Computed values

Neutral lanthanum on the magnesium site (La_Mg) in Al2 La1 Mg1 Pt4 [R-3m] (32-atom cell, from the pure elements) was studied in optB88-vdW (remark: doubtful: it includes the strain energy of another functional's geometry), where its defect formation enthalpy ΔH_f equals 2.37 eV.
Within r2SCAN, As substituting for Si (6-fold site) in Yb3Cu4Si4 [C2/m] (1 in 12) (remark: doubtful: two programs disagree under PBEsol) is found to have a DOS within ~0.4 eV of E_F of 3.342 states/eV per atom.
Within r2SCAN, the Mo1 O8 Ti1 V2 (010) surface [Cmm2] (9.9 Å film) is found to have a work function φ of 5.04 eV.
The (001) surface of IrPTe [P213] (9.0 Å film) was studied in SG4, where its calculated lowest direct band-gap energy E_dir equals 0.310 eV.
Within HSEsol, the C1 N3 Ti3 V1 (11-20) surface [R3m] (5.9 Å film) is found to have a DOS within ~0.2 eV of E_F of 0.358 states/eV per atom.
Within r2SCAN, LaPt2B2C [I4/mmm] is found to have a DOS within ~0.4 eV of E_F of 0.343 states/eV per atom.
Within LDA, Fe4 Ga1 In1 Y4 [C2/m] is found to have a DOS within ~0.4 eV of E_F of 0.959 states/eV per atom and an alloy formation enthalpy from the Cmmm parent compounds Y2Fe2In and Y2Fe2Ga of 7.922 meV per atom.
Within HSE06+D3(BJ), a 2D form of arsenic (As) [P-3m1] (2 layers) is found to have an E_vac − E_VBM of 5.47 eV.
Within AM05, C3 O1 Ti4 [R-3m] is found to have a DOS within ~0.4 eV of E_F of 0.400 states/eV per atom.
The (010) surface of YPdGa2 [Cmcm] (5.0 Å film) was studied in r2SCAN, where its DOS within ~0.2 eV of E_F equals 0.661 states/eV per atom.
Within PET-OMat-S (machine-learned potential), a neutral aluminum monovacancy (V_Al) in Ag1 Al1 Sc4 Zn2 [R-3m] (32-atom cell, from the pure elements) is found to have a defect formation enthalpy ΔH_f of 1.82 eV.
The (001) surface of SrAg2AlSe4 [I222] (11.7 Å film) was studied in SG4, where its DOS within ~0.2 eV of E_F equals 0.316 states/eV per atom.
Silicon substituting for oxygen (Si_O) in rock-salt strontium oxide (1 in 16) was studied in PBEsol, where its total magnetic moment per cell equals 1.999 μB and its maximum local spin moment equals 0.468 μB.
the N1 Nb1 Zr1 (100) surface [P4/nmm] (9.9 Å film) was studied in r2SCAN+rVV10, where its surface energy per unit area equals 2.62 J m⁻².
Cd3Zn2Se5 [Cm] was studied in PET-MAD-S 1.6 (machine-learned potential), where its V/N equals 26.2 A^3/atom.
Within r2SCAN, the As1 Nb1 P1 Ta1 (010) surface [Cm] (8.4 Å film) is found to have a work function φ of 4.59 eV.